Calculated properties

## 4H-carborundum (space group P63mc), Be–B complex (BeSi–BC), 4H polytype, charge 0, spin 1/2, on the hexagonal site of Si and the quasi-cubic site of C, about Cs symmetry, nucleus: C with 4 Si at 1.87 to 1.90 Å, 3.12 Å from the atom with the most spin, mean of 2 alike
PBEsol on HSE06 geometries results
remark: this charge is never the stable one; probably depends on the cell's size
A_iso(¹³C): 2.13 MHz
b(¹³C) (where A∥ = a + 2b): 3.71 MHz
Voronoi atomic spin population ρ: 0.033 electrons

## cubic diamond (carbon), Zn at a substitutional site (ZnC), charge +1, spin 3/2, about Td symmetry, nucleus: C with 4 C at 1.50 to 1.55 Å, 1.5 Å from the atom with the most spin, mean of 12 alike
DD-PBE0 on HSE06 geometries results
A_iso(¹³C): -3.76 MHz
b(¹³C) (where A∥ = a + 2b): 1.08 MHz
Voronoi atomic spin population ρ: 0.017 electrons

## hexagonal boron nitride, Mg–C complex (MgB–CB), at the measured lattice, charge -1, spin 1/2, about C1 symmetry, nucleus: C with 3 N at 1.33 to 1.43 Å, part of the defect and with the most spin
r²SCAN on HSE06 geometries results
remark: this charge is never the stable one; in a test radical the isotropic part was over 25% off the all-electron value
A_iso(¹³C): 124 MHz
b(¹³C) (where A∥ = a + 2b): 58.2 MHz

## diamond-cubic germanium, C interstitial (C_i), at the measured lattice, charge +1, spin 1/2, about C2v symmetry, nucleus: C with 3 Ge at 1.86 to 1.95 Å, part of the defect and with the most spin
PBEsol on HSE06 geometries results
A_iso(¹³C): 56.5 MHz
b(¹³C) (where A∥ = a + 2b): 43.9 MHz
Voronoi atomic spin population ρ: 0.510 electrons

## corundum (aluminum(III) oxide), Y–C complex (YAl–CO), charge -1, spin 1/2, about C1 symmetry, nucleus: C with 3 Al at 1.89 to 1.96 Å and 1 Y at 2.20 Å, part of the defect and with the most spin
DD-PBE0 on HSE06 geometries results
A_iso(¹³C): 44.7 MHz
b(¹³C) (where A∥ = a + 2b): 66.1 MHz
Voronoi atomic spin population ρ: 0.763 electrons

## monoclinic hafnium(IV) oxide (space group P21/c), La–C complex (LaHf–CO), charge +2, spin 1/2, on the O site with 3 Hf at a mean 2.08 Å, about C1 symmetry, nucleus: C with 2 O at 1.40 to 1.42 Å and 2 Hf at 2.37 to 2.47 Å, part of the defect and with the most spin
HSE06 results
A_iso(¹³C): 104 MHz
b(¹³C) (where A∥ = a + 2b): 67.6 MHz
Voronoi atomic spin population ρ: 0.625 electrons
integrated s spin density inside the atomic PAW sphere: 0.026 electrons
l = 1 component of the spin population in the atom's PAW sphere: 0.339 electrons

## monoclinic ZrO2 (space group P21/c), C on O's site next to Nb on Zr's site, charge 0, spin 1/2, on the O site with 4 Zr at a mean 2.21 Å, about C1 symmetry, nucleus: C with 1 Nb at 2.01 Å and 3 Zr at 2.27 to 2.38 Å, part of the defect and with the most spin
r²SCAN on HSE06 geometries results
remark: this charge is never the stable one; in a test radical the isotropic part was over 25% off the all-electron value
A_iso(¹³C): 82.3 MHz
b(¹³C) (where A∥ = a + 2b): 58.1 MHz